Computed values

r2SCAN+rVV10 predicts that Au/Ag(100) (single adatom) has a shortest adatom–Ag bond length at the global-minimum site of 2.72 Å, a Δz from the clean surface's topmost atom, at the most stable binding site of 1.74 Å, a QTAIM (Bader) charge at the minimum-energy site of -0.34 e and an absolute Hirshfeld spin moment of the adatom at its most stable site of 0.00 Bohr magnetons.

DFT-r2SCAN predicts that CdTe (F-43m) with I on 6.25% of the Te sites (9.0×10²⁰ cm⁻³) (periodic array of neutral dopants, at the undoped r2SCAN+rVV10 lattice, no spin-orbit coupling) (remark: not checked against measurements) has a number of conduction electrons per impurity atom of 1.

TASK on r2SCAN geometries gives gallium-doped ZnTe (F-43m) with a dopant concentration of 2.8×10²⁰ atoms/cm³ (1.56% of the zinc replaced) (periodic doping, neutral charge state, lattice vectors held at pristine r2SCAN+rVV10 values, SOC off) (remark: not checked against measurements) a calculated average majority-spin in-gap impurity band energy relative to the VBM of 1.81 eV, a calculated in-gap impurity band minimum above the VBM (majority spin) of 1.61 eV, a calculated top of the majority-spin in-gap impurity band relative to the VBM of 1.86 eV, an occupancy of the majority-spin in-gap impurity band of 100 %, a projection of the spin-up (majority) in-gap impurity band onto the Ga atom of 31 % and a combined contribution of the sites adjacent to the Ga dopant to the spin-majority defect band in the gap of 51 %.

PBE0-D3(BJ)/SMD//B3LYP-D4 with 12 explicit outer waters predicts that aqueous complex formation ([Y(H₃SiO₄)(H₂O)₇]^2+ + H₃SiO₄^- = [Y(H₃SiO₄)₂(H₂O)₆]^+ + H₂O) (ligand, in any protonation state: silicate) (remark: the same calculation in ωB97M-V/SMD missed its lab check; the method's mean absolute error on like measurements is 3.3 log units) has a base-10 logarithm of the binding constant K at 25 °C of 4.9.

binary-encounter-Bethe (BEB) theory on G0W0 levels//ωB97X-D3(BJ) predicts that gaseous ZrCp(NH2)2 (name: diamido(cyclopentadienyl)zirconium) (remark: not checked against measurements) has a peak electron-impact total ionization cross section (TICS) of 24.1 Å² and an incident electron energy at maximum ionization cross section of 70 eV.

r2SCAN+rVV10 on r2SCAN geometries gives the recoil ejection of AlF from the surface of AlN(0001) surface with F at three-quarter coverage with respect to the top Al layer (surface-normal impulse toward the vacuum on all of AlF, linked to the slab by 3 Al–N bonds, its Al located 1.67 Å below the uppermost atom, 1.00 nm² cell at 0 K) (remark: not checked against measurements) a frozen-fragment dissociation energy for loss of neutral AlF of 9.72 eV.

LAK ΔSCF on r2SCAN geometries predicts that the O atom (of those within 4 Å) whose 1s level changes most at an O vacancy (charge +2) in amorphous In-Ga-O with In:Ga = 3:1 (remark: not checked against measurements; a learned potential made the glass; without the cell's charged background, about 0.2 eV higher per unit of positive charge; some sites aren't minima in HSE06; some sites include a lasting rearrangement of the glass) has an average O 1s BE shift for the 6 sites with 3 In and 1 Ga nearest neighbors (vs. the O mean in the defect-free film) of 0.46 eV and an O 1s ⟨ΔEb⟩ over the 8 sites with bonds to 4 In (zero at the mean O binding energy of the film without defects) of 0.43 eV.

DFT-r2SCAN gives an O atom (bonded to 4 Zn; 2.93 Å from the defect) at an O vacancy holding one H (charge +1; as H on metal; the missing O was bonded to 2 In and 2 Zn; nearest metals Zn at 1.9 Å, In at 2.2 Å, In at 2.4 Å, Zn at 2.7 Å and Zn at 3.6 Å) in amorphous In-Zn-O with In:Zn = 1:5 (remark: such values missed their lab check; a learned potential made the glass) a C_Q(¹⁷O) of 1.71 MHz and an electric field gradient asymmetry parameter of 0.37.

optB88-vdW//rev-vdW-DF2 gives the reaction Ru(C2H5)Cp(CO)2* + O* → Ru(CH3CH)Cp(CO)2* + OH* on Ru(0001) precovered with 7.5 O per nm² (surface cell area 1.59 nm²) (remark: the same calculation in rev-vdW-DF2 missed its lab check on clean surfaces' barriers; an adsorbed state may be short-lived) a reaction barrier referenced to the separately adsorbed reactants of 1.59 eV.

DFT-HSE06 gives Zr-site Ca in ordered Hf₀.₅Zr₀.₅O₂ (No. 2) (ordered alloy) (remark: the host's gap may be too narrow) a (+/0) level relative to the valence band maximum of 0.87 eV, a (+/0) level's depth below the conduction band minimum of 4.58 eV, a (0/2-) level relative to the valence band maximum of 1.26 eV and a (0/2-) level's depth below the conduction band minimum of 4.19 eV.

PW6B95-D3(BJ)//ωB97X-D3(BJ) predicts that the gas-phase ligand-exchange reaction Ta(N(CH₃)₂)5 + SiH₂Cl₂ → Ta(N(CH₃)₂)4Cl + SiH₂ClN(CH₃)₂ (remark: not checked against measurements) has an enthalpy change of the reaction at 298 K of -71.9 kJ/mol.

PBEsol on HSE06 geometries gives Si-site Au in zinc-blende Si₀.₅Ge₀.₅ (an ordered alloy, charge 0, spin 1/2, about Cs symmetry, nucleus: Ge with 3 Si at 2.38 to 2.41 Å and 1 Au at 2.51 Å, with the most spin, mean of 2 alike) (remark: not the lowest state that a search found; the ground state is unsure; sensitive to the k-mesh) a Voronoi atomic spin population ρ of 0.126 electrons.

r2SCAN+rVV10//rev-vdW-DF2 predicts that gaseous Zn4(C5H9O)4(Et)4 in the saturated vapor over solid Zn4(C5H9O)4(Et)4 (C5H9O has SMILES [O-]CC1CCC1) (molecular crystal, space group I41/a, Z = 2 in the primitive cell) (remark: the same calculation in rev-vdW-DF2 missed its lab check on differences between like compounds; melting and decomposition are ignored) has a mole fraction at the temperature giving a vapor pressure of 1 Torr of 0.99.

HSE06 at r2SCAN's lattice predicts that interstitial H next to interstitial H in zinc-blende CdTe (F-43m) (charge 0, D2d symmetry, local vibrational mode: the 3rd highest of 5, mainly a rattling of the whole H2 molecule) has a harmonic wavenumber for a supercell of 64 lattice sites with single-k-point sampling of 429 cm-1.

r2SCAN+rVV10 gives the etch step (*Si)3SiBr + H2O(g) → (*Si)3Si(OH) + HBr(g) (H2O replacing Br) on Si(111) with a monolayer of Br (one on each outermost Si atom) (1.15 nm² surface cell) (remark: its k-points omit Γ, so the gap may be too wide) an E_LUMO − E_vac of the slab (after the step, any gaseous product desorbed) of -4.37 eV.

ωB97M-V//ωB97X-D3(BJ) gives the gas-phase dissociative ionization e⁻ + Hf(NMe2)2(OEt) → Hf(NMe2)(OEt) + NMe2⁺ (rearranged) + 2 e⁻ (remark: not checked against measurements) a thermodynamic threshold energy at 0 K of 9.38 eV.